Simulation summary

- Ga3PAsSb (Cm), (010) surface, 4.1 Å film: PBE0@PBE electron affinity χ 3.09 eV
- tetragonal LiOH (P4/nmm), 2D sheet, number of layers: 5: DFT-LDA IP 5.13 eV
- Si2CGe (R3m), Al substituting for Si (next to 4 C), 1 in 16: GFN1-xTB (tight binding) electronic DOS in a window of about ±0.4 eV centered on the Fermi energy 0.127 states/eV per atom
- Ca2SnGe (Amm2), (010) surface, 9.4 Å film: DFT (PBE) γ_surf 0.84 J/m2
- orthorhombic NbTaHfC3 (0 1 0) (Imm2), 6.7 Å thick film: DFT (PBEsol) work function φ 3.38 eV
- trigonal NiCo2Si6 (P-3m1): DFT (PBE) electronic DOS in a window of about ±0.4 eV centered on the Fermi energy 0.243 states/eV per atom
- monoclinic Al3In3As5Sb (Cm), zinc-on-aluminum substitution (site 3 of 3), doped with 11.1% zinc: DFT-LDA computed highest occupied to lowest unoccupied eigenvalue gap 0.000 eV
- gamma-TiAl (P4/mmm), (110) surface, 6.0 Å film: DFT-LDA electronic DOS in a window of about ±0.2 eV centered on the Fermi energy 1.179 states/eV per atom